DFT results

r2SCAN run on Cu2NiMn3O8 [R-3m] finished: net spin moment = 0.50 μB/atom; vs measured: CuNi0.5Mn1.5O4 (alloy, spinel): saturation moment per atom 0.45 μB (4.2 K)
r2SCAN+rVV10 run on Ti3Te4 [C2/m] finished: net spin moment = 0.05 μB/atom
r2SCAN run on Fe3S [I-4] finished: net spin moment = 2.10 μB/atom
r2SCAN+rVV10 run on CrTe3 [P21/c] finished: net spin moment = 0.00 μB/atom